{"formula": "NiSc6Sn2", "sg": "P-62m", "xc": "r2SCAN", "bare intraband plasma frequency ħω_p [eV]": 3.10, "minimum unscreened ħω_p over polarizations [eV]": 1.48, "energy of the lowest plasmon mode [eV]": 14.11, "solar absorptance at zero transmittance [%]": 50, "daylight transmission at 10 nm thickness [%]": 32, "energy width ΔE of the hyperbolic window [eV]": 0.00}
{"formula": "CaSiSr", "sg": "P-62m", "xc": "r2SCAN", "solar absorptance at zero transmittance [%]": 56, "daylight transmission at 10 nm thickness [%]": 24, "energy width ΔE of the hyperbolic window [eV]": 0.00, "interband ε_2 averaged over 800–2500 nm": 4.6}